Simulation summary

1. A-type Y2O3 (space group P-3m1), V on Y's site: r2SCAN with HSE06 band edges number of singly occupied orbitals in the +2 charge state 0.00, number of singly occupied orbitals in the +1 charge state 1, number of singly occupied orbitals in the 0 charge state 2, number of singly occupied orbitals in the -1 charge state 3
2. NaVO2F2 (space group P21), V on Na's site: r2SCAN with HSE06 band edges (remark: further charges may be stable) number of singly occupied orbitals in the +4 charge state 0.00, number of singly occupied orbitals in the +3 charge state 1, number of singly occupied orbitals in the +2 charge state 2
3. Cd2GeSiP4 (space group I-4), chromium-on-germanium substitution (CrGe): r2SCAN with HSE06 band edges number of singly occupied orbitals in the +1 charge state 1, number of singly occupied orbitals in the 0 charge state 2, number of singly occupied orbitals in the -1 charge state 3, number of singly occupied orbitals in the -2 charge state 4
4. MgCdTe2 (space group P-4m2), lithium-on-cadmium substitution (LiCd): r2SCAN+rVV10 with HSE06 band edges (remark: further charges may be stable) number of singly occupied orbitals in the 0 charge state 1, number of singly occupied orbitals in the -1 charge state 0.00
5. Mg2ZnSeS2 (space group Cmc2_1), nitrogen-on-selenium substitution (NSe): r2SCAN with HSE06 band edges (remark: further charges may be stable) number of singly occupied orbitals in the +2 charge state 1, number of singly occupied orbitals in the 0 charge state 1, number of singly occupied orbitals in the -1 charge state 0.00
6. Ba2Sc2(B2O5)(BO3)2 (space group C2/c), barium vacancy defect (VBa): r2SCAN with HSE06 band edges (remark: further charges may be stable) number of singly occupied orbitals in the -1 charge state 1, number of singly occupied orbitals in the -2 charge state 0.00
7. brannerite-type zinc metavanadate, vanadium interstitial: r2SCAN with HSE06 band edges (remark: further charges may be stable) number of singly occupied orbitals in the +5 charge state 0.00, number of singly occupied orbitals in the +4 charge state 1, number of singly occupied orbitals in the +2 charge state 3, number of singly occupied orbitals in the +1 charge state 2
8. La4Si2O7Se3 (space group I4_1/amd), selenium vacancy defect (VSe), Wyckoff site 4a, x = 0, y = 0.75, z = 0.12: r2SCAN with HSE06 band edges (remark: further charges may be stable) number of singly occupied orbitals in the +2 charge state 0.00, number of singly occupied orbitals in the +1 charge state 1, number of singly occupied orbitals in the 0 charge state 0.00